crystal; space group; experimental value; theory; remark; magnetization M [μB/atom]
Cl6Ge2Zn; P-31m; -; r²SCAN; -; 0.00
Ag2GeNiO4; P2/m; -; r2SCAN+U; -; 0.00
purple plague (AuAl2); Fm-3m; -; r²SCAN; -; 0.00
La3O2Sn; I4/mmm; -; r2SCAN+rVV10; -; 0.00
AgAu2LiNa2Se3; C2/m; -; r2SCANh; -; 0.00
CdF5InOZn; Pc; -; r2SCAN+rVV10; -; 0.00
KLaTe2; R-3m; -; r2SCAN+rVV10; -; 0.00
SrCN2; Pnnm; -; HSEsol; -; 0.00
CdNiO3; R-3; -; r2SCAN+U+rVV10; -; 0.00
SnF3; R-3; -; r2SCAN+rVV10; -; 0.00
HoNaS2; R-3m; -; r2SCAN+rVV10; 4f moments left out; 0.00
bismuth chromite; C2/c; saturation moment per atom 0.01 μB (in a saturating field, approximate weak net moment of antiferromagnet, below 120 K); r2SCAN+U; -; 0.00
InMo3S3; P6_3/m; -; r²SCAN; -; 0.00
N4SiTa3; Pm-3m; -; r²SCAN; -; 0.00
Al5Hf2Si; P-4m2; -; r²SCAN; -; 0.00
Cu4Li7MgSi4; P-43m; -; r²SCAN; -; 0.00
CoO4PbSi; P2_1; -; r2SCAN+U; the magnetic order is undecided; 0.00
Ca3Ta4Nb2O12; Pmm2; -; r²SCAN; -; 0.00
Al3Cu13; Amm2; -; r²SCAN; -; 0.00
AsF6Hg; R-3; -; r2SCAN+rVV10; -; 0.00
HfTe; P4/nmm; -; r2SCAN+D4; -; 0.00
CaAlN; P4/nmm; -; r²SCAN; -; 0.00
Br4LiRb3; R-3c; -; r2SCAN+rVV10; -; 0.00
F2Na; I4/mmm; -; r²SCAN; the magnetic order is undecided; 0.33